r2SCAN+rVV10 gives a loss peak (mostly the O-H stretch of weakly hydrogen-bonded OH bonded to Si; the higher in wavenumber of 2 such) in the infrared difference spectrum (after less before, reacting groups only, field normal to the surface, 20 cm-1 line width) of the step O-Hf(C5H5)2Cl* + H2O → O-Hf(C5H5)2(OH)* + HCl (earlier: HfCp2Cl2 binds at O-H and loses Cl as HCl) on α-cristobalite SiO2(101) with 4.9 single silanols per nm² (1.6 nm² cell) (remark: such values missed their lab check in r2SCAN+rVV10; the product may have lower forms) a harmonic wavenumber of 3726 cm-1.

PBEsol gives the band of the bend of OH bonded to Hf (mixed with the Hf-O stretch of OH bonded to Hf; bend of OH bonded to two Hf; one mode per cell) at the reacting site before the step O-H* + SiMe3(NMe2) → O-SiMe3* + HNMe2 on amorphous HfO2 with 6.7 OH per nm² (1.2 nm² cell) (remark: such values missed their lab check in r2SCAN+rVV10; one small patch, and a learned potential made the glass; less sure, as it couples to atoms that were held) a harmonic wavenumber of 529 cm-1.

rev-vdW-DF2 gives the band of the rock of SH2 bonded to Zn (mixed with the wag of SH2 bonded to Zn; the higher in wavenumber of 2 such; one mode per cell) at the reacting site after the step S-H* + MoO2Cl2 → S-MoO2Cl* + HCl on zinc-blende ZnS(110) with 1 ML of H$_{2}$S (one per surface Zn), one-third dissociated into SH and H (cell area 1.2 nm²) (remark: the product may have lower forms) a harmonic wavenumber of 630 cm-1.

HSE06 predicts that the Al$_{Ge}$-P$_{Ge}$ complex in alpha-Ge (at the measured lattice, charge 0, C3v symmetry, local vibrational mode: the highest of 3, shared by the defect's Al and P) has a harmonic wavenumber (64-site cell, one k-point) of 406 cm-1.

RPBE at r2SCAN's lattice gives Ge on Y's site next to N on O's site in cubic Y2O3 (Ia-3) (charge -2, C1 symmetry, local vibrational mode: the only one, mainly a stretch of Ge-N) (remark: its lab check passed, but had no case like this) a harmonic wavenumber of 665 cm-1.

rev-vdW-DF2 gives the band of the O-H stretch of OH bonded to Si (one mode per cell) at the reacting site after the step O-H* + MoO2Cl2 → O-MoO2Cl* + HCl on fully OH-passivated Si(111) (one group on each first-layer atom) (cell area 1.2 nm²) (remark: an idealized termination; the product may have lower forms) a harmonic wavenumber of 3619 cm-1.

rev-vdW-DF2 gives the band of the N-H stretch of weakly hydrogen-bonded NH bonded to Hf and Si (one mode per cell) at the reacting site after the step N-Hf(NH2)(NEtMe)2* + NH3 → N-Hf(NH2)2(NEtMe)* + HNEtMe (earlier: Hf(NEtMe)4 binds at N-H and loses NEtMe as HNEtMe, then NH3 replaces the grafted group's NEtMe with NH2, releasing HNEtMe) on β-phase Si$_{3}$N$_{4}$ (0001) surface with areal densities of 6.0 NH$_{2}$/nm² and 6.0 NH/nm² (cell area 1.5 nm²) (remark: such values missed their lab check in r2SCAN+rVV10; the product may have lower forms) a harmonic wavenumber of 3413 cm-1.

rev-vdW-DF2 gives the band of the bend of OH bonded to Ga and In (one mode per cell) at the reacting site after the step O-HfCl3* + H2O → O-HfCl2(OH)* + HCl (earlier: HfCl4 binds at O-H and loses Cl as HCl) on amorphous InGaZnO$_{4}$ with a surface OH density of 6.9 nm⁻² (cell area 1.2 nm²) (remark: such values missed their lab check in r2SCAN+rVV10; one small patch, and a learned potential made the glass; other bonds also changed, which the equation doesn't show; the product may have lower forms) a harmonic wavenumber of 943 cm-1.

r2SCAN gives the N$_{O}$-Sc$_{Mg}$ complex in periclase (MgO) (charge 0, C4v symmetry, local vibrational mode: the only one, mainly a stretch of Sc-N) (remark: its lab check passed, but had no case like this) a harmonic wavenumber of 753 cm-1 and a harmonic wavenumber (¹⁵N in place of ¹⁴N at the defect's N) of 737 cm-1.

r2SCAN+rVV10 predicts that the band of the wag of SiH2 bonded to Cl and O (mixed with the scissor of SiH2 bonded to Cl and O; one mode per cell) at the reacting site after the step O-H* + SiH2Cl2 → O-SiH2Cl* + HCl on hydroxylated α-Al$_{2}$O$_{3}$(0001) with a bridging OH density of 15.3 nm⁻² (cell area 1.4 nm²) (remark: such values missed their lab check in r2SCAN+rVV10; the product may have lower forms) has a harmonic wavenumber of 918 cm-1 and a harmonic wavenumber with D in place of H of 693 cm-1.

r2SCAN+rVV10 predicts that the band of the C-O stretch of O bonded to C and Ru (the higher in wavenumber of 2 such; one mode per cell) at the reacting site after the step Cu(acac)2 → Cu(acac)* + acac* on adsorbate-free Ru(0001) (cell area 1.0 nm²) (remark: such values missed their lab check in r2SCAN+rVV10; the product may have lower forms) has a harmonic wavenumber of 1537 cm-1 and a harmonic wavenumber with D in place of H of 1520 cm-1.

HSE06 at r2SCAN's lattice gives B on Ga's site next to Zn on Ga's site in zinc-blende GaAs (F-43m) (charge -1, Cs symmetry, local vibrational mode: the highest of 3) a harmonic wavenumber (64-site cell, one k-point) of 549 cm-1.